First-principles data

r2SCAN+rVV10 run on As4 Ge1 Se7 (space group #164) finished: magnetization M = 0.0 μB/atom
r2SCAN+U run on CaNi2Fe(PO4)3 (space group Imma) finished: magnetization M = 0.0 μB/atom